Computed values

compound & space group & system & method & density of electronic states g(E) within roughly 0.4 eV on either side of the Fermi level [states/eV per atom] \\
\hline
GaCuMg$_{4}$ & C2/c, #15 & neutral Mg interstitial, cell size N$_{atoms}$ = 24 & GAM & 0.353 \\